First-principles data

When CoIrNi2Cu4 in Pm, #6 (m/n superlattice, m = 1, n = 1) is calculated with PBE, the formation energy is 0.1 eV/atom.
We ran LAK on AgCu2Au in P3m1, #156 (remark: doubtful: it includes the strain energy of another functional's geometry) and found that its formation energy is 0.1 eV/atom.